Simulation summary

## amorphous InGaZnO4 (cooled at 270 K/ps), O atom (bonded to 2 In and 2 Zn; 3.86 Å from the defect) at an O vacancy (charge +2; the missing O was bonded to 1 In, 1 Ga and 2 Zn; nearest metals In at 2.2 Å, Ga at 2.4 Å, Zn at 2.4 Å, Zn at 2.5 Å and In at 3.6 Å)
LAK on r2SCAN geometries results
remark: such values missed their lab check; a learned potential made the glass; the sign means little, as η is near 1
quadrupole coupling C_Q of ¹⁷O: 3.58 MHz